First-principles data

Task: estimate the r2SCAN result for Bi_Ge in GeH2K3NO3 (P-1, triclinic) (substitution level 1/4).
Answer: net spin moment of the cell 1 μB and largest spin moment on one atom 0.242 μB

Task: estimate the r2SCAN result for CMo2Si2Y (P4/mmm, tetragonal).
Answer: density of states within about 0.4 eV of the Fermi level 0.493 states/eV per atom

Q: What does r2SCAN give for B_C (next to 3 Ta and 3 V) in C3Ta2TiV (R3m, rhombohedral) (substitution level 1/12)?
A: The substitution energy is 0.47 eV.

Task: estimate the r2SCAN result for In_Al[0] (site 1 of 4) in Al4In2N3P3 (P1, triclinic) (24-site supercell).
Answer: largest shift of a host atom 0.187 Å

Q: What does r2SCAN give for Ga_Sn (site 1 of 2) in Ca2O8Sn3 (C2/m, monoclinic) (substitution level 1/6)?
A: The calculated widest gap near the Fermi level is 3.175 eV and the calculated gap between filled and empty levels is 0.000 eV.

Task: estimate the r2SCAN+D3(BJ) result for Sn_In (site 4 of 6) in As6GaIn6P (Imm2, orthorhombic) (substitution level 1/12).
Answer: substitution energy 1.26 eV

Q: What does PBEsol+SOC give for a (100)-oriented surface of EuHBr (europium hydride bromide) (P4/nmm, tetragonal) (film thickness 4.1 Å)?
A: The largest spin moment on one atom is 6.610 μB and the largest orbital moment on one atom, in size is 0.112 μB.

Q: What does PBEsol give for Cu_Cr in CrInPt6 (P4/mmm, tetragonal) (substitution level 1/4) (remark: doubtful)?
A: The net spin moment of the cell is 6.325 μB.

Task: estimate the r2SCAN+SOC result for Ti2PtPd (Cmmm).
Answer: density of states within about 0.4 eV of the Fermi level 1.056 states/eV per atom

Task: estimate the PET-OMat-S (machine-learned potential) result for the (001) Ba2MnO4 surface (I4/mmm, tetragonal) (film thickness 13.1 Å) (remark: not the ground state).
Answer: surface energy 0.28 J/m²

Task: estimate the PBEsol result for Ni_Cd in wurtz-stannite Ag2CdS4Si (substitution level 1/4).
Answer: net spin moment of the cell 2 μB and largest spin moment on one atom 1.095 μB

Q: What does TM give for a 2D slab of Hf4Se10Zr (C2/m, monoclinic) (2-layer slab)?
A: The ionization potential is 5.63 eV.